formula	symmetry	theory	formation energy from the elements [eV per atom]	measured
chalcopyrite CdSiAs2	I-42d	r2SCAN+D3	-0.20	formation enthalpy -74.5 kJ/mol